DFT results

InO (space group I4/mmm), neutral O vacancy, O-rich by r2SCAN -> defect formation enthalpy ΔH<sub>f</sub> 4.39 eV
YMn6Ge6 (space group P6/mmm, #191), (10-11) slab, 2 Ge termination above 3 Mn by r2SCAN -> magnetization integrated within the sphere around each topmost Mn atom 3.66 μB
CoNi<sub>3</sub>Si<sub>4</sub>(011) surface (space group Pm, no. 6), top layer 2 Si, then 2 Ni by r2SCAN -> vacuum work function 4.64 eV
ordered Hf<sub>0.5</sub>Zr<sub>0.5</sub>O<sub>2</sub> (space group Pc, no. 7), Y–La defect pair (YZr–LaZr), chemically ordered alloy by HSE06 (remark: the host may rearrange around La_Zr–Y_Zr(+1); the host may rearrange around La_Zr(+1)) -> complex binding energy (energy cost of separating the pair) for La<sub>Zr</sub><sup>+</sup> + Y<sub>Zr</sub><sup>0</sup> -> (La<sub>Zr</sub>-Y<sub>Zr</sub>)<sup>+</sup> 0.82 eV
alpha-Al2O3 (space group R-3c), Mo on Al's site by HSE06 -> emission linewidth at 300 K for electron capture by the +1 charge state 0.80 eV
ZrCu<sub>2</sub>Zn (space group Fm-3m, no. 225), dilute Al impurity by r2SCAN (remark: it replaces Zn; with a chemical potential of -0.35 eV for the replaced atom) -> heat of solution ΔH<sub>sol</sub> from the pure element -1.13 eV
Zr<sub>5</sub>Pb<sub>3</sub>S (space group P6<sub>3</sub>/mcm, no. 193), dilute Mn impurity by r2SCAN (remark: it replaces S) -> enthalpy of solution at saturation 0.26 eV, solute misfit volume 0.9 Å³ per solute atom, impurity magnetic moment 2.3 μB
Cr<sub>2</sub>Te<sub>4</sub>O<sub>11</sub>(100) surface (space group P2<sub>1</sub>/c, no. 14), top layer O, then Te, O and O by r2SCAN+U -> occupied surface-state energy relative to the VBM 0.52 eV, isotropic part of the surface stress tensor (positive for tension) 0.8 N/m
calcium acid pyrophosphate(010) surface (space group C2/c, no. 15), top layer 2 H, then 2 O and 2 O by r2SCAN -> occupied surface-state energy relative to the VBM 0.45 eV, isotropic part of the surface stress tensor (positive for tension) 0.6 N/m
Nb<sub>3</sub>Au(100) surface (space group Pm-3n, no. 223), top layer half a plane of Nb, then Nb<sub>2</sub>Au by r2SCAN -> surface energy σ 2.35 J/m2
YbPd<sub>2</sub>Si<sub>2</sub>(101) surface (space group I4/mmm, no. 139), top layer Pd, then Si by r2SCAN -> vacuum work function 4.89 eV
Sc<sub>2</sub>FeZnC(110) surface (space group P4/mmm, no. 123), top layer half a plane of Sc, then FeZnC by r2SCAN -> isotropic part of the surface stress tensor (positive for tension) 0.3 N/m